The (3,1) single Shockley-type stacking fault on (0001) in SiC [P6$_{3}$mc] (4H polytype, Zhdanov notation read towards the Si face, free-hole concentration p = 10×10²⁰ cm⁻³) was studied in LDA on r2SCAN geometries (remark: not checked against measurements), where its fault energy equals 16.8 mJ/m².